* reaction Ti(CH3)Cp2* → Ti(CH3)(Cp)* + (Cp)* on Si/Ti-terminated C54-TiSi2(131) (axes a < b < c): r2SCAN+rVV10//rev-vdW-DF2 (remark: this method puts whole depositions too far uphill; an adsorbate's ring lies on the surface, and has nearly left its metal) reaction energy for separately adsorbed reactants and products -1.54 eV
* amorphous In-Ga oxide (In:Ga = 1:2), O atom (bonded to 3 Ga; 2.82 Å from the defect) at an O vacancy with one H 4.3 Å away (charge +1; as H on metal; the missing O was bonded to 1 In and 2 Ga; the metals nearest to the vacant site are Ga at 1.9 Å, In at 2.0 Å, Ga at 2.3 Å, In at 2.9 Å and Ga at 3.5 Å): LAK on r2SCAN geometries (remark: such values missed their lab check; a learned potential made the glass) ¹⁷O NMR quadrupolar coupling parameter C_Q 6.17 MHz
* Mo(CH$_2$CHCHCH$_2$)(CH$_2$CHCCH$_2$) on Mo(110) with 8.0 preadsorbed O atoms per nm², in-plane cell area 1.12 nm²: rev-vdW-DF2 (remark: the layer rearranges into a higher form than its reference, and a lower one may exist) net adsorbate charge (Bader partitioning of the electron density) -0.97 e, adsorption-induced work function change -1.10 eV, ω$_{max}$ of the adsorbate (harmonic) 3125 cm-1
* hydrolysis of the Ge–O bond in the GeO$_2$ cluster model Ge(OH)$_3$-OGe(OH)$_3$ by H2O in aqueous solution, associative mechanism, in pure water, 4 extra water molecules treated explicitly: B3LYP-D4/C-PCM (remark: this method missed its lab check) rise in G at 25 °C evaluated between the same two points as the ωB97M-V barrier 40.1 kJ/mol